r2SCAN+D3(BJ) gives the neutral v_Sn defect (site 3 of 3) in TiSn₃S₆Se₂ (P3m1, no. 156) (36-atom cell) a mean outward relaxation of the nearest neighbours around the defect of -0.230 Å and a maximum host-atom displacement of 0.675 Å. hybrid DFT (HSE06) gives the (100) surface of Be2Y2SiO7 (P-421m) (3.6 Å film) a CBM depth below vacuum of 1.8 eV. DFT (r2SCAN) gives Ti₁₂CO₃N₂ (Cmm2, no. 35) a theoretical band gap of 0.0 eV. WC gives Na3VBr6 (C2) a highest spin moment of any atom of 1.966 μB. DFT (PBEsol) predicts that the (100) surface of Au3Ge2 (P-1) (19.5 Å film) has a work function φ of 4.7 eV. hybrid DFT (HSE06) gives the Hf_Mg defect (site 2 of 2) in dimagnesium silicate (Mg₂SiO₄) (P-3m1, no. 164) (1 in 12) a lattice constant a of 6.013 Å, a c of 4.814 Å, an average distance from the dopant site to its 6 nearest neighbors of 2.200 Å and a relative variation of the volume per atom of 3.921 %. r2SCAN+D3(BJ)-ATM gives a sheet of Mo2S3Te (C2/m) (1 layer) a me* of 0.56 m₀. r2SCAN+D3(BJ) gives Y3CuZnAg (I4/mmm) a volume per atom of 22 Å³/atom. vdW-DF3-opt1 predicts that the (010) facet of RbBi₂Br₇ (P-1, no. 2) (9.1 Å film) has a CBM depth below vacuum of 4.1 eV. r2SCAN+rVV10 gives the (100) facet of ordered Sn₀.₂₅Ge₀.₇₅ (P2/m, no. 10) (20.5 Å film, hydrogen-capped) a density of states within about 0.2 eV of the Fermi energy of 0.017 states/eV per atom. DFT (r2SCAN) gives the (111) surface of YbIn3 (Pm-3m) (10.5 Å film) a work function φ of 3.9 eV. r2SCAN+D3(BJ) gives the (101) facet of Mg₄NbRh₅ (P4/mmm, no. 123) (12.2 Å film) a surface energy of 2.4 J m⁻². hybrid DFT (HSE06) gives W₂Ti₃V₃Si₈ (Pmm2, no. 25) a density of states within about 0.4 eV of the Fermi energy of 0.368 states/eV per atom. DFT (PBEsol) predicts that Fe₄Ni₃Pt (I4/mmm, no. 139) has a ΔEf of -0.1 eV per atom. DFT (r2SCAN) predicts that the (001) facet of Pt₂Cu (Cmcm, no. 63) (9.7 Å film) has a work function φ of 5.4 eV. rev-vdW-DF2 predicts that Ta substituting for Sr in Sr2Pd3 (C2/c) (1 in 12) has a density of states within about 0.4 eV of the Fermi energy of 0.435 states/eV per atom. DFT (r2SCAN) predicts that Rh substituting for Ti in ilmenite-type ZnTiO3 (R-3) (1 in 8) has a total magnetization of the cell of 1 μB and a highest spin moment of any atom of 0.631 μB. DFT (PBEsol) predicts that the S_O defect in CaMn₃V₄O₁₂ (Im-3, no. 204) (1 in 24) has a substitution energy E_sub of 4.0 eV. DFT (r2SCAN) predicts that Cu substituting for Cd in chalcopyrite CdGeAs2 (I-42d) (12.5% Cu) has a lattice constant a of 5.942 Å, a c of 11.24 Å, an average distance from the dopant site to its 4 nearest neighbors of 2.424 Å and a relative variation of the volume per atom of -2.002 %. DFT (r2SCAN) predicts that BeZnTe₂ (Pna2₁, no. 33) has a ΔEf of -0.5 eV per atom. DFT (PBEsol) gives NaSrBi (P-62m, no. 189) a second-order elastic constant C33 of 60.24 GPa, a second-order elastic constant C44 of 23.54 GPa, a Poisson's ratio (Hill) of 0.205, a polycrystalline P-wave velocity of 3.202 km s⁻¹, a polycrystalline shear wave velocity of 1.951 km s⁻¹ and a Debye temperature from elastic wave velocities of 200.7 K. r2SCAN+SOC predicts that the (110) facet of TiSnS₃Se (Imm2, no. 44) (10.1 Å film) has a theoretical smallest direct gap of 0.795 eV. DFT (r2SCAN) predicts that As substituting for P (site 5 of 6) in GaAl6NP6 (Cm) (1 in 18) has a lattice constant a of 16.27 Å, a cell length b of 3.770 Å, a c of 9.225 Å, an average distance from the dopant site to its 4 nearest neighbors of 2.418 Å and a relative variation of the volume per atom of 0.526 %. MACE-MPA-0 (machine-learned potential) gives Mn₂Se₃ (R-3, no. 148) a Hill shear modulus of 23.67 GPa, a polycrystalline Young's modulus (Hill) of 57.59 GPa, a second-order elastic constant C11 of 73.75 GPa, a second-order elastic constant C12 of 20.87 GPa, a second-order elastic constant C13 of 17.12 GPa and a second-order elastic constant C33 of 52.09 GPa.